| compound | system | theory | remark | specific resistance added to the clean boundary's [fΩ m²] | specific resistance [fΩ m²] | mean electron reflection probability [%] | Landauer conductance per area [×10¹⁵ S/m²] |
|---|---|---|---|---|---|---|---|
| P at the Σ9 (114)[1-10] symmetric tilt boundary in body-centred cubic Mo | substitutional at Mo site, 2.37 solute atoms/nm² | r2SCAN + Landauer transport | this method missed its lab check on pure metals' clean boundaries; the functionals differ widely on the added resistance; may not be converged | -0.034 | 0.857 | 51.3 | 0.5987 |
| C-containing symmetric tilt CSL boundary Σ13 (431)[-111] in fcc-Cu | interstitial segregant, 3.07 atoms/nm² of boundary | r2SCAN + Landauer transport | this method missed its lab check on pure metals' clean boundaries; the solute changed the boundary's structure; may not be converged | 0.39 | 0.532 | 38.1 | 0.7158 |